{"formula": "atomic Cl adsorbed on Ru/Si-terminated CsCl-type RuSi(110) precovered with 7.2 Cl per nm²", "case": "0.97 nm² cell", "xc": "rev-vdW-DF2", "net Bader charge on the adsorbate [e]": -0.55, "work function change on adsorption [eV]": 0.21, "highest harmonic wavenumber of the adsorbate [cm-1]": 254}
{"formula": "C6H6-precovered Mo(110) (1.7 C6H6 per nm²) with adsorbed CH3CH2OH", "case": "1.75 nm² cell", "xc": "rev-vdW-DF2", "net Bader charge on the adsorbate [e]": -0.10, "work function change on adsorption [eV]": -0.32, "highest harmonic wavenumber of the adsorbate [cm-1]": 3185}